Computed values

Compound & Symmetry & Case & Functional & E_f [eV/atom] \\
\hline
RuInSn & P4/mbm, No. 127 & 1/1 SL & MACE-MPA-0 (machine-learned potential) & -0.10 \\
TiRhCu2Ni2 & P-4m2, No. 115 & 2/2 SL & WC & -0.24 \\
Ca2LaScCu2Se6 & P-1, No. 2 & 2/2 SL & hybrid DFT (HSE06) & -1.67 \\
Zn2SiGeP2Sb2 & P1 & 2 + 2 superlattice & DFT (r2SCAN) & -0.15 \\